DFT results

Compound & Space group & Case & Method & Remark & Result & lab value \\
\hline
tetragonal LaRuVSi$_2$ & #119 & - & DFT (r2SCAN) & - & elastic constant C13 90.55 GPa; elastic constant C33 164.5 GPa; elastic constant C44 67.07 GPa; largest spin moment on one atom 1.217 μB; Poisson's ratio (Hill average) 0.301; longitudinal speed of sound in a polycrystal 5.344 km/s & - \\
trigonal Ta$_3$V$_2$Mo$_4$ & #164 & - & DFT-PBEsol & - & formation energy -0.10 eV/atom & - \\
hexagonal CsBrF$_2$ & #194 & - & r2SCAN+D3(BJ) & doubtful: it includes the strain energy of another functional's geometry & formation energy -1.95 eV/atom & - \\
tetragonal BeSnSi$_2$As$_4$ & #82 & - & DFT (r2SCAN) & - & volume 22.3 Å³/atom & - \\
tetragonal InGa$_2$Al$_2$P$_5$ & #119 & - & hybrid DFT (HSE06) & - & volume 21.4 Å³/atom & - \\
chalcopyrite CuGaS$_2$ & - & +1.5% axial strain along [100] at fixed cross-section & DFT (LDA) & - & hole mass (harmonic mean over directions) 0.384 m_e & unstrained CuGaS2 (chalcopyrite, I-42d): hole mass = 0.69 m_e \\
Nb2PtNi & P21/m & - & DFT (r2SCAN) & - & volume 15.3 Å³/atom & - \\
rhombohedral Al$_7$P$_2$AsSb$_4$ & #160 & - & PET-OMat-S (machine-learned potential) & - & volume 26.4 Å³/atom & - \\
tetragonal Fe$_3$Ni$_4$Si & #139 & - & DFT (r2SCAN) & - & volume 11.1 Å³/atom & - \\
monoclinic LiBi$_2$NbO$_6$ & #14 & - & DFT-PBEsol & - & formation energy -1.91 eV/atom & - \\
rhombohedral Mg$_2$Hg$_3$SSe$_4$ & #160 & - & hybrid DFT (HSE06) & - & volume 27.5 Å³/atom & - \\
monoclinic CuAg$_2$Sn$_4$ & #12 & - & DFT-PBEsol & - & lowest optical phonon at the zone centre (negative if imaginary) 52.21 cm⁻¹ & - \\